formula; space group; functional; result
ordered Cd0.5Zn0.5S; Amm2; r2SCAN meta-GGA; "density 5.055 g/cm³; mean distance to the nearest neighbour 2.425 Å; lattice constant a 4.939 Å; lattice constant b 5.175 Å; lattice constant c 6.219 Å; mean distance from the S site to its 5 nearest neighbours 2.583 Å"
GaCuSO; R3m; DFT (PBEsol); "density 5.091 g/cm³; mean distance to the nearest neighbour 1.976 Å; lattice constant a 3.307 Å; lattice constant c 18.73 Å; mean distance from the Ga site to its 3 nearest neighbours 2.136 Å"
Y2Sc2InN5; Immm; r2SCAN meta-GGA; "density 5.761 g/cm³; mean distance to the nearest neighbour 2.310 Å"
UCo2Ni2In; Imm2; DFT (PBEsol); "density 11.99 g/cm³; mean distance to the nearest neighbour 2.541 Å; lattice constant a 4.798 Å; lattice constant b 4.924 Å; lattice constant c 6.895 Å; mean distance from the In site to its 16 nearest neighbours 2.883 Å"